## sodium magnesium fluoride Na6MgF8 in Fm-3m, #225, element: Na, temperature: 800, vacancies: 0
PET-MAD, by classical dynamics results
remark: an upper limit
base-10 logarithm of the tracer self-diffusion coefficient of sodium (or an upper bound on it) in the perfect lattice at 800 K, from molecular dynamics with a universal machine-learning potential: -8.17 cm²/s
log10 of the Na-ion conductivity (or its upper bound) at 800 K in the defect-free crystal from MD with a universal machine-learning potential: -3.22 S/cm